Simulation summary

The (0001) surface plane of hcp gadolinium (outermost layer Gd, subsurface Gd) was studied in DFT (r2SCAN), where its mean tensile surface stress (τ11 + τ22)/2 equals 0.2 N/m.

Within DFT (r2SCAN), the (130) surface of Ti3AlN [Cmcm] (ending in Al over 3 Ti) is found to have a mean tensile surface stress (τ11 + τ22)/2 of 1.7 N/m.

Within r2SCAN+rVV10, the (10-1) surface plane of CrTa2Se6 [C2/m] (outermost layer a half-occupied layer of Se, subsurface Se, Ta, a half-occupied layer of Se and Cr) is found to have a mean tensile surface stress (τ11 + τ22)/2 of 0.3 N/m.

Within DFT (r2SCAN), the (100) surface plane of marcasite iron ditelluride [Pnnm] (outermost layer Te, subsurface Fe) is found to have a mean tensile surface stress (τ11 + τ22)/2 of 1.2 N/m.

The (001) surface plane of niobium tetrachloride [C2/m] (outermost layer 2 Cl, subsurface Cl) was studied in r2SCAN+rVV10, where its mean tensile surface stress (τ11 + τ22)/2 equals -0.1 N/m.

The (100) surface of ZrTa2C [Cmmm] (ending in ZrTa2C over ZrTa2C) was studied in DFT (r2SCAN), where its mean tensile surface stress (τ11 + τ22)/2 equals 2.0 N/m.

Within r2SCAN+rVV10, the (201) surface of Ca3MgTe4 [Cmmm] (ending in Te over Ca3MgTe2) is found to have a mean tensile surface stress (τ11 + τ22)/2 of 0.8 N/m.

The (0001) surface plane of Li3In2 [R-3m] (outermost layer a half-occupied layer of Li, subsurface Li and In) was studied in DFT (r2SCAN), where its mean tensile surface stress (τ11 + τ22)/2 equals 0.4 N/m.

The (001) surface plane of YMg2Pt [Cmcm] (outermost layer Mg, subsurface YPt) was studied in DFT (r2SCAN), where its mean tensile surface stress (τ11 + τ22)/2 equals 1.5 N/m.

Within DFT (r2SCAN), the (100) surface plane of BaPdIn2 [Cmcm] (outermost layer BaPdIn2, subsurface BaPdIn2) is found to have a mean tensile surface stress (τ11 + τ22)/2 of 0.6 N/m.

Within r2SCAN+rVV10, the (010) surface plane of Ag2FeSnSe4 [Pmn2_1] (outermost layer 2 Se, subsurface 2 Ag) is found to have a mean tensile surface stress (τ11 + τ22)/2 of 0.3 N/m.

Within DFT (r2SCAN), the (10-10) surface plane of double hexagonal close-packed lanthanum (outermost layer La, subsurface 2 La) is found to have a mean tensile surface stress (τ11 + τ22)/2 of 0.6 N/m.